Computed values

formula & symmetry & case & theory & remark & result \\
\hline
amorphous SiO2 surface with an OH density of 4.1 nm⁻² & - & etch step (*O)2SiF(OH) + HF(g) + NH3(g) → (*O)2SiF2 + H2O(g) + NH3(g) (HF replacing OH, with NH3 as the proton's relay), initial Si site coordination: 1 F at 1.59 Å + 3 O at 1.59/1.61/1.63 Å, A_cell = 1.45 nm² & rev-vdW-DF2//r2SCAN+rVV10 & not checked against measurements; one patch of a glass that a learned potential made; one site of one small amorphous model; the reference surface relaxed to a lower form; the surface is metastable, as it has a lower form & E_rxn, isolated reactants to isolated products -0.20 eV \\
tetragonal (P42/nmc) ZrO2 with Nd on 6.25% of the cation sites and compensating vacancies on 1.56% of the O sites & - & clamped to the polar phase's (001) plane at -2% biaxial strain, in its own lowest orientation, one quasi-random Zr30Nd2O63 cell & r2SCAN+rVV10 & - & volume/cation 33.71 Å3; (σxx + σyy)/2 with z along the plane normal, tensile positive -3.6 GPa \\
amorphous Ga-Zn oxide (Ga:Zn = 1:5) & - & O atom (bonded to 1 Ga and 2 Zn; 2.98 Å from the defect) (the lower in coupling of 2 such) at interstitial H (charge -1; as H on metal; nearest metals Zn at 1.7 Å, Zn at 1.8 Å, Zn at 2.8 Å, Zn at 3.3 Å and Zn at 3.4 Å) & HSE06 on r2SCAN geometries & such values missed their lab check; a learned potential made the glass; usually not the lowest form at this charge & C_Q(¹⁷O) 4.65 MHz \\
In-Ga-O in the amorphous phase (In:Ga at. ratio 1:5) & - & Ga atom (bonded to 4 O; 3.39 Å from the defect) at interstitial H (charge -1; as a hydroxyl; nearest metals Ga at 2.5 Å, Ga at 2.6 Å, Ga at 2.8 Å, Ga at 3.0 Å and Ga at 3.2 Å) & HSE06 on r2SCAN geometries & such values missed their lab check; a learned potential made the glass; metals trap two of the electrons, and in HSE06 such forms are almost never as stable as charge +1; includes a lasting rearrangement of the glass & C_Q(⁷¹Ga) -16.0 MHz \\
Pt(111) with adsorbed CH2CCH & - & - & rev-vdW-DF2 & this method missed its lab check & ΔEf [CH4(g)/H2(g) reference] 2.76 eV \\
fluorinated monoclinic HfO2(-111), with 18.3 F per nm² & - & surface Hf atom (bonded to 3 O, 4 F and H; 2.2 Å below the adsorbate-free surface's top heavy atom) beside intact adsorbed ZnEt2, coverage 0.76 per nm² & r2SCAN ΔSCF on r2SCAN+rVV10 geometries & its lab check passed, but had no case like this; the surface is metastable, as it has a lower form; a bond of the surface opens; less sure, as electrons probably drifted into a level that the hole pulls down; less sure for a transition metal in a compound & Hf 4f7/2 binding energy shift relative to the substrate peak 0.65 eV; final-state contribution to the Hf 4f7/2 core-level shift relative to the substrate peak -0.05 eV \\
nitrogen in-diffusion at Ti(0001) & - & 1.9 × 10¹⁴ N atoms/cm², from the preferred adsorption site to the preferred site up to 2.15 Å below the surface & RPBE + harmonic transition-state theory on rescaled rev-vdW-DF2 geometries and vibrations & the same calculation in rev-vdW-DF2 missed its lab check; magnetic, but relaxed without spin & log₁₀ k (T = 200 °C, k in s⁻¹) 5.5; log₁₀ k (T = 300 °C, k in s⁻¹) 6.8; log₁₀ k (T = 400 °C, k in s⁻¹) 7.7 \\
wurtzite ZnO & P63mc & V on Zn's site, charge +1, 2 unpaired electrons, no free-carrier scattering, 1e20 defects/cm³ & r2SCAN + T-matrix and Boltzmann transport & this method missed its lab check on dopants that give free carriers; leaves out scattering by the defect's spin or reorientation; the longest shear waves are probably too slow & average defect scattering rate of 0.5 THz phonons from mass contrast alone 0.00060 ns⁻¹; average defect scattering rate of 1 THz phonons from mass contrast alone 0.0089 ns⁻¹ \\
BaF2 & Fm-3m & fluorite-type structure, in shear on (001) along [100], other stresses relaxed & r²SCAN & - & stored elastic energy under 1.4% shear deformation 0.3 meV per atom; stored elastic energy under 3.5% shear deformation 2.0 meV per atom; stored elastic energy under 7% shear deformation 7.9 meV per atom; stored elastic energy under 10.5% shear deformation 17.9 meV per atom; stored elastic energy under 14% shear deformation 31.9 meV per atom; stored elastic energy under 17.5% shear deformation 50.0 meV per atom \\
corundum (Al2O3) & - & W atom occupying an Al lattice site, total magnetic moment 0 μB for q = -3 and 1 μB for q = -4 & HSE06 & one charge is never the lowest (negative U); an unsure charge correction; one vibration describes it poorly; a lower state was found; such values missed their lab check & Huang–Rhys S of the final charge state -3 after a vertical transition at the geometry of charge state -4 37; 1D effective phonon energy ħΩ, charge -3, -3/-4 CCD 41 meV; 1D effective phonon energy ħΩ, charge -4, -3/-4 CCD 46 meV \\
bare Rh(111) & - & O atom (in C3NiO3; bonded to C; O-C 1.14 Å) of the adsorbed product of the step Ni(CO)4 → Ni(CO)3* + CO*, coverage 1.01 per nm² & RPBE ΔSCF on r2SCAN+rVV10 geometries & not checked against measurements; the product may have lower forms; a charge-transfer final state, so the main line may lie higher & O 1s binding energy shift relative to O bonded to C in gas-phase Ni(CO)4 (work function of the adsorbate-free surface added) -2.59 eV \\
bare (0001)-oriented Ru & - & band of the antisymmetric W-F stretch of F bonded to Ru and W (the higher in wavenumber of 2 such; one mode per cell) at the reacting site after the step WF6 → WF5* + F*, cell area 1.0 nm² & rev-vdW-DF2 & not checked against measurements; the product may have lower forms & absolute IR intensity A per cell (E-field perpendicular to the surface) 0.0 km/mol \\
cubic Al3Sc & Pm-3m, No. 221 & Cu₃Au-type, simple shear on the (001) plane in the [100] direction, other stress components relaxed & r²SCAN & past the first instability in r2SCAN & strain perpendicular to the slip plane at a shear strain of 24.5% 5.7 %; strain perpendicular to the slip plane at a shear strain of 28% 6.9 %; strain perpendicular to the slip plane at a shear strain of 29.8% 7.5 % \\
2×1-reconstructed Si0.5Ge0.5(100) with one H on each dimer atom, modified by H-to-F replacement at 4.9 per nm² & - & recoil ejection of Ge from the surface, kick along the outward normal to the Ge atom, which has 2 Ge-Si and 1 Ge-Ge bonds to the surface and lies 2.62 Å below the highest atom, 1.22 nm² cell at 0 K & r²SCAN & Bader's method divides the host's own bonds unreliably & Bader partial charge on the recoil germanium atom before it is kicked -0.03 e; average net atomic charge (Bader) per Ge atom bonded to it before the recoil is applied 0.14 e; average net atomic charge (Bader) per Si atom bonded to it before the recoil is applied 0.22 e \\
amorphous In-Zn oxide (In:Zn = 1:1) & - & O atom (neighbours Zn at 1.95 Å (which has 4 O), Zn at 2.00 Å (5 O), In at 2.20 Å (6 O), In at 2.35 Å (6 O)), defect-free, quenched sample 6 & HSE06 ΔSCF on r2SCAN geometries & not checked against measurements; a learned potential made the glass & core-electron binding energy shift ΔCEBE of O 1s from the O mean in the defect-free film -0.27 eV \\
Al(111) (clean surface) & - & ordered monolayer of the amine C4H11N (R-NH2 → RNH2*, R = butyl), molecules packed at 4.15 per nm², 2 to a cell & optB88-vdW on rev-vdW-DF2 geometries & not checked against measurements; noisy by about 0.05 eV & work function Φ of the uncoated substrate 4.21 eV \\